zinc-blende BP in F-43m, #216, interstitial Cl (Cl<sub>i</sub>) by r2SCAN => net atomic charge of Cl from Bader analysis, defect charge state +1 -0.93 e, net atomic charge of Cl from Bader analysis, defect charge state 0 -0.88 e
an adatom of Cl on free-standing monolayer InSe by HSE06 (remark: such sites, shapes and spins missed their lab check) => net atomic charge of Cl from Bader analysis, charge state 0 -0.60 e, spin magnetic moment per supercell, charge state -1 0.0 μB, nearest-neighbor distance of the Cl atom (to In) in the -1 charge state 2.39 angstrom, out-of-plane height of Cl above the monolayer's outer atomic plane in the -1 charge state 2.83 angstrom, net atomic charge of Cl from Bader analysis, charge state -1 -0.65 e